{"compound": "cubic InCuCoSc", "space_group": "#216", "system": "(110) facet, 4.4 Å thick layer", "method": "N12", "remark": "doubtful: it includes the strain energy of another functional's geometry", "surface energy [J/m2]": 1.34}
{"compound": "rhombohedral RhKSe2", "space_group": "#166", "system": "(11-20) facet, 7.7 Å thick layer", "method": "r2SCAN", "surface energy [J/m2]": 0.68}
{"compound": "Zr6C5", "space_group": "C2/m", "system": "(110) surface, 4.7 Å film", "method": "PBEsol", "surface energy [J/m2]": 2.68}
{"compound": "tetragonal AlAg2", "space_group": "#129", "system": "(110) facet, 8.1 Å thick layer", "method": "EAM (force field)", "surface energy [J/m2]": 0.98}
{"compound": "rhombohedral CdCN2", "space_group": "#166", "system": "(11-20) facet, 8.8 Å thick layer", "method": "HSE06", "surface energy [J/m2]": 0.46}
{"compound": "LaAl2C2", "space_group": "P-3m1", "system": "(10-11) surface, 8.2 Å film", "method": "MACE-MPA-0 (machine-learned potential)", "surface energy [J/m2]": 1.09}
{"compound": "TaCoNi", "space_group": "I4mm", "system": "(100) surface, 6.2 Å film", "method": "PBEsol", "surface energy [J/m2]": 3.00}
{"compound": "orthorhombic Al4AuPtBa2", "space_group": "#38", "system": "(010) facet, 4.3 Å thick layer", "method": "r2SCAN", "surface energy [J/m2]": 1.10}
{"compound": "BaSr2Ag6", "space_group": "P6/mmm", "system": "(10-10) surface, 21.4 Å film", "method": "PET-OMat-S (machine-learned potential)", "surface energy [J/m2]": 0.57}
{"compound": "tetragonal Pd2ScY", "space_group": "#123", "system": "(110) facet, 9.5 Å thick layer", "method": "r2SCAN", "surface energy [J/m2]": 1.12}
{"compound": "PdNi4S8", "space_group": "F-43m", "system": "(001) surface, 4.7 Å film", "method": "r²SCAN+rVV10", "surface energy [J/m2]": 0.52}
{"compound": "monoclinic Al3PAs2", "space_group": "#5", "system": "(100) facet, 5.9 Å thick layer", "method": "HSE06", "surface energy [J/m2]": 0.94}
{"compound": "cubic ZnRu2W", "space_group": "#225", "system": "(110) facet, 6.4 Å thick layer", "method": "r2SCAN", "surface energy [J/m2]": 2.75}
{"compound": "hexagonal SnPd", "space_group": "#194", "system": "(10-10) facet, 14.1 Å thick layer", "method": "PBEsol", "surface energy [J/m2]": 1.07}
{"compound": "tetragonal AlRh2Mg", "space_group": "#123", "system": "(110) facet, 10.6 Å thick layer", "method": "vdW-DF3-opt1", "remark": "doubtful: it includes the strain energy of another functional's geometry", "surface energy [J/m2]": 2.10}
{"compound": "tetragonal Cs2GeF2Cl4", "space_group": "#139", "system": "(100) facet, 14.0 Å thick layer", "method": "SevenNet-l3i5 (machine-learned potential)", "surface energy [J/m2]": 0.06}
{"compound": "tetragonal ordered W0.75Mo0.25", "space_group": "#129", "system": "(100) facet, 6.3 Å thick layer", "method": "EAM (force field)", "surface energy [J/m2]": 2.86}
{"compound": "Zr2N", "space_group": "P-3m1", "system": "(10-10) surface, 11.3 Å film", "method": "PET-OMat-S (machine-learned potential)", "surface energy [J/m2]": 1.87}
{"compound": "GaAl3BAs5", "space_group": "R3m", "system": "(11-20) surface, 5.8 Å film", "method": "HSE06", "surface energy [J/m2]": 0.66}
{"compound": "ScZrZn2", "space_group": "P4/mmm", "system": "(110) surface, 9.2 Å film", "method": "PBEsol", "surface energy [J/m2]": 1.58}
{"compound": "rhombohedral ordered Sc2AgIn0.5Al0.5", "space_group": "#166", "system": "(10-10) facet, 7.0 Å thick layer", "method": "HSE06", "remark": "doubtful: it includes the strain energy of another functional's geometry", "surface energy [J/m2]": 1.44}
{"compound": "tetragonal Sn2Nb", "space_group": "#140", "system": "(101) facet, 4.3 Å thick layer", "method": "LDA", "remark": "doubtful: it includes the strain energy of another functional's geometry", "surface energy [J/m2]": 1.16}
{"compound": "orthorhombic ZnHgMgS3", "space_group": "#44", "system": "(010) facet, 8.0 Å thick layer", "method": "HSE06", "surface energy [J/m2]": 0.40}
{"compound": "orthorhombic NiNbSi", "space_group": "#62", "system": "(001) facet, 14.0 Å thick layer", "method": "vdW-DF-cx", "remark": "doubtful: it includes the strain energy of another functional's geometry", "surface energy [J/m2]": 3.21}
{"compound": "monoclinic InZnCsP2", "space_group": "#12", "system": "(010) facet, 4.2 Å thick layer", "method": "HSE06", "surface energy [J/m2]": 0.39}
{"compound": "Cd4ZnSeTe4", "space_group": "I-4m2", "system": "(100) surface, 9.0 Å film", "method": "PET-MAD-S 1.6+D3(BJ) (machine-learned potential)", "surface energy [J/m2]": 0.41}
{"compound": "monoclinic GaNi2La2", "space_group": "#15", "system": "(010) facet, 8.2 Å thick layer", "method": "r2SCAN", "surface energy [J/m2]": 1.13}
{"compound": "monoclinic GaPtS", "space_group": "#4", "system": "(001) facet, 8.4 Å thick layer", "method": "r²SCAN+SOC", "remark": "doubtful: it includes the strain energy of another functional's geometry", "surface energy [J/m2]": 0.70}
{"compound": "monoclinic Tl2Se5", "space_group": "#12", "system": "(110) facet, 12.3 Å thick layer", "method": "BEEF-vdW", "remark": "doubtful: it includes the strain energy of another functional's geometry", "surface energy [J/m2]": 0.18}
{"compound": "TiAg4", "space_group": "I4/m", "system": "(100) surface, 6.4 Å film", "method": "EAM (force field)", "surface energy [J/m2]": 1.23}
{"compound": "monoclinic ZrS2", "space_group": "#11", "system": "(100) facet, 14.4 Å thick layer", "method": "MACE-MPA-0 (machine-learned potential)", "surface energy [J/m2]": 0.09}
{"compound": "double perovskite MnCoY2O6", "system": "(010) facet, 5.6 Å thick layer", "method": "PET-OMat-S (machine-learned potential)", "surface energy [J/m2]": 1.10}